Simulation summary

* adsorbate-free Si(001)-2×1 with one Sn atom on the nearest crystallographically similar top site not bonded to the site, reaction AsH3(g) → AsH2* + H* (dissociative adsorption) at the two atoms of one dimer (bare Si and bare Si), 2.36 nm² slab cell: transition-state theory on HSE06-D3(BJ)//r2SCAN+rVV10 (remark: r2SCAN+rVV10 missed its lab check on barriers; the adsorbed state is at another site) log10 of the rate constant of crossing the barrier in s⁻¹ (from the adsorbed state, 400 °C) 7.9, log10 of the rate constant of crossing the barrier in s⁻¹ (from the adsorbed state, 600 °C) 9.0, log10 of the rate constant of crossing the barrier in s⁻¹ (from the adsorbed state, 800 °C) 9.7, log10 of the rate constant of crossing the barrier in s⁻¹ (from the adsorbed state, 1000 °C) 10.1
* pristine Mo(110) surface, reaction MoCl4* → MoCl3* + Cl* (further dissociation; following MoCl5 → MoCl4* + Cl*; the grafted Mo is bonded to four Mo of the surface), 1.12 nm² slab cell: transition-state theory on r2SCAN+rVV10 (remark: not checked against measurements) log10 of the rate constant of crossing the barrier in s⁻¹ (100 °C) 9.9, log10 of the rate constant of crossing the barrier in s⁻¹ (200 °C) 10.4, log10 of the rate constant of crossing the barrier in s⁻¹ (300 °C) 10.8, log10 of the rate constant of crossing the barrier in s⁻¹ (400 °C) 11.1
* amorphous HfO2 film surface carrying 6.7 fluorine atoms per nm², ligand transfer F* + Zn(C2H5)2 → C2H5* + ZnF(C2H5), which hands C2H5 to a top Hf atom (originally bonded to 5 F and 1 O), lateral cell area of 1.19 nm²: transition-state theory on HSE06-D3(BJ)//r2SCAN+rVV10 (remark: r2SCAN+rVV10 missed its lab check on barriers; a higher saddle may lie on the way; one patch of a glass that a learned potential made; the barrier may be largely the molecule's release from another site; the products lie above the transition state; the surface is metastable, as it has a lower form) log10 of the rate constant of crossing the barrier in s⁻¹ (from the adsorbed state, 150 °C) -4.3, log10 of the rate constant of crossing the barrier in s⁻¹ (from the adsorbed state, 250 °C) -1.3, log10 of the rate constant of crossing the barrier in s⁻¹ (from the adsorbed state, 350 °C) 0.8
* otherwise H-terminated Ge(110), reaction Cl* + H* → HCl(g) (recombinative desorption) at two bonded surface atoms (Ge-Cl and Ge-H), 1.36 nm² slab cell: transition-state theory on rev-vdW-DF2//r2SCAN+rVV10 (remark: r2SCAN+rVV10 missed its lab check on barriers; the products lie above the transition state) log10 of the rate constant of crossing the barrier in s⁻¹ (300 °C) -1.4, log10 of the rate constant of crossing the barrier in s⁻¹ (400 °C) 0.8, log10 of the rate constant of crossing the barrier in s⁻¹ (500 °C) 2.4
* α-cristobalite SiO2 cut along the (101) plane and hydroxylated to 4.9 Q³ Si–OH groups per nm², etch step (*O)3Hf(OH) + HF(g) + H2O(g) → (*O)3HfF + H2O(g) + H2O(g) (HF replacing OH, with H2O as the proton's relay; Hf in place of the reacting Si atom), periodic slab with a lateral area of 1.63 nm²: transition-state theory on RPBE//r2SCAN+rVV10 (remark: r2SCAN+rVV10 missed its lab check on barriers; a barrierless path may exist; the products lie above the transition state; the saddle may be that of another motion) log10 of the rate constant of crossing the barrier in s⁻¹ (from an intermediate, 25 °C) 6.3, log10 of the rate constant of crossing the barrier in s⁻¹ (from an intermediate, 250 °C) 9.5, log10 of the rate constant of crossing the barrier in s⁻¹ (from an intermediate, 600 °C) 11.2
* hydroxylated MgO(111), with 13.1 bridging OH per nm², reaction O-Mg(C5H5)* + H2O → O-Mg(OH)* + CpH (co-reactant's ligand exchange; following O-H* + MgCp2 → O-Mg(C5H5)* + CpH; the grafted Mg is bonded to one O and two OH of the surface), 0.91 nm² cell: transition-state theory on r2SCAN+rVV10 (remark: this method missed its lab check on barriers; a lower path may exist; the products lie above the transition state) log10 of the rate constant of crossing the barrier in s⁻¹ (from the adsorbed state, 300 °C) 5.3, log10 of the rate constant of crossing the barrier in s⁻¹ (from the adsorbed state, 400 °C) 6.5
* adsorbate-free Si0.75Ge0.25(001)-(2×1) with its in-plane lattice constrained to that of Si (−1.0%), reaction SiH4(g) → SiH3* + H* (dissociative adsorption) at the two atoms of one dimer (bare Si and bare Si), 2.36 nm² slab cell: transition-state theory on HSE06-D3(BJ)//r2SCAN+rVV10 (remark: r2SCAN+rVV10 missed its lab check on barriers; one random arrangement of the alloy) log10 of the rate constant of crossing the barrier in s⁻¹ (from the adsorbed state, 800 °C) 10.2, log10 of the rate constant of crossing the barrier in s⁻¹ (from the adsorbed state, 1000 °C) 10.5
* (110) surface of niobium carrying 0.8 Cl per nm² on the terrace, etch step *NbO + *Cl → NbOCl(g) (the Nb is an adatom, and takes Cl from the terrace), lateral cell area of 1.23 nm²: transition-state theory on r2SCAN+rVV10 (remark: not checked against measurements; the products lie above the transition state; the saddle may be that of another motion) log10 of the rate constant of crossing the barrier in s⁻¹ (25 °C) 4.8, log10 of the rate constant of crossing the barrier in s⁻¹ (250 °C) 8.2, log10 of the rate constant of crossing the barrier in s⁻¹ (600 °C) 9.9
* hydroxylated m-ZrO2(001) (7.5 bridging OH nm⁻²), reaction O-H* + AlEt3 → O-AlEt2* + C2H6 (first ligand exchange), 1.07 nm² slab cell: transition-state theory on ωB97M-V//r2SCAN+rVV10 (remark: r2SCAN+rVV10 missed its lab check on barriers) log10 of the rate constant of crossing the barrier in s⁻¹ (from the adsorbed state, 100 °C) 7.2, log10 of the rate constant of crossing the barrier in s⁻¹ (from the adsorbed state, 200 °C) 8.3, log10 of the rate constant of crossing the barrier in s⁻¹ (from the adsorbed state, 300 °C) 9.0, log10 of the rate constant of crossing the barrier in s⁻¹ (from the adsorbed state, 400 °C) 9.5
* clean silicon (001) surface with a 2×1 reconstruction, reaction SiH3CH3(g) → SiH2CH3* + H* (dissociative adsorption; SiH2CH3 goes to the Ge atom and H to the Si atom) at neighbouring atoms of two dimers in one row (bare Si and bare Ge), 2.36 nm² slab cell: transition-state theory on HSE06-D3(BJ)//r2SCAN+rVV10 (remark: r2SCAN+rVV10 missed its lab check on barriers; a state with two lone dangling bonds may have a lower, spin-polarized form) log10 of the rate constant of crossing the barrier in s⁻¹ (from the adsorbed state, 800 °C) 9.4, log10 of the rate constant of crossing the barrier in s⁻¹ (from the adsorbed state, 1000 °C) 9.8
* otherwise clean AlN(11-20), reaction OH* → O* + H* (decomposition of an adsorbed fragment; the group's H moves to a surface N atom that is three or more bonds from its site, and its O atom bonds to a surface Al atom that is two bonds from its site) at two bonded surface atoms (Al-OH and N-H), periodic cell with a 1.07 nm² cross section: transition-state theory on HSE06-D3(BJ)//r2SCAN+rVV10 (remark: r2SCAN+rVV10 missed its lab check on barriers) log10 of the rate constant of crossing the barrier in s⁻¹ (1100 °C) 7.4, log10 of the rate constant of crossing the barrier in s⁻¹ (1350 °C) 8.2, log10 of the rate constant of crossing the barrier in s⁻¹ (1600 °C) 8.7
* OH/H-terminated Si(100)-(2×1) (one of each per dimer, all OH on the same side of the dimer row), reaction O-H* + SiH3(NiPr2) → O-SiH3* + HNiPr2 (first ligand exchange), periodic cell with a 1.18 nm² cross section: transition-state theory on HSE06-D3(BJ)//r2SCAN+rVV10 with a CCSD(T) cluster correction (remark: r2SCAN+rVV10 missed its lab check on barriers) log10 of the rate constant of crossing the barrier in s⁻¹ (from the adsorbed state, 100 °C) 6.3, log10 of the rate constant of crossing the barrier in s⁻¹ (from the adsorbed state, 200 °C) 7.6, log10 of the rate constant of crossing the barrier in s⁻¹ (from the adsorbed state, 300 °C) 8.4, log10 of the rate constant of crossing the barrier in s⁻¹ (from the adsorbed state, 400 °C) 8.9
* clean (11-20) face of InN, reaction Ge (adatom) + In (top layer) → Ge (top layer) + In (adatom) (an adatom's exchange into the top layer), 1.40 nm² slab cell: transition-state theory on RPBE//r2SCAN+rVV10 (remark: not checked against measurements) log10 of the rate constant of crossing the barrier in s⁻¹ (400 °C) 8.0, log10 of the rate constant of crossing the barrier in s⁻¹ (550 °C) 8.9, log10 of the rate constant of crossing the barrier in s⁻¹ (700 °C) 9.5
* amorphous InGaZnO4 with 6.9 OH per nm², reaction O-H* + O-Ta(NMe2)4* → (O)2Ta(NMe2)3* + HNMe2 (later ligand exchange; following O-H* + Ta(NMe2)5 → O-Ta(NMe2)4* + HNMe2; the grafted Ta is bonded to two O of the surface), 1.16 nm² cell: transition-state theory on r2SCAN+rVV10 (remark: this method missed its lab check on barriers; a higher saddle may lie on the way; one patch of a glass that a learned potential made; the products lie above the transition state) log10 of the rate constant of crossing the barrier in s⁻¹ (100 °C) 0.1, log10 of the rate constant of crossing the barrier in s⁻¹ (200 °C) 2.6, log10 of the rate constant of crossing the barrier in s⁻¹ (300 °C) 4.2, log10 of the rate constant of crossing the barrier in s⁻¹ (400 °C) 5.4
* pristine Ir(111) surface, reaction ZnEt* → Zn* + Et* (further dissociation; following ZnEt2 → ZnEt* + Et*; the grafted Zn is bonded to three Ir of the surface), 1.02 nm² slab cell: transition-state theory on rev-vdW-DF2//r2SCAN+rVV10 (remark: not checked against measurements) log10 of the rate constant of crossing the barrier in s⁻¹ (100 °C) 6.8, log10 of the rate constant of crossing the barrier in s⁻¹ (200 °C) 7.7, log10 of the rate constant of crossing the barrier in s⁻¹ (300 °C) 8.3, log10 of the rate constant of crossing the barrier in s⁻¹ (400 °C) 8.7
* otherwise H-covered Si(001)-2×1, with one C atom just under the site, reaction Si2H6(g) → SiH3* + SiH3* (dissociative adsorption) at the two atoms of one dimer (bare Si and bare Si), 2.36 nm² cell: transition-state theory on r2SCAN+rVV10 (remark: this method missed its lab check on barriers; a lower path may exist) log10 of the rate constant of crossing the barrier in s⁻¹ (from the adsorbed state, 800 °C) 10.4, log10 of the rate constant of crossing the barrier in s⁻¹ (from the adsorbed state, 1000 °C) 10.7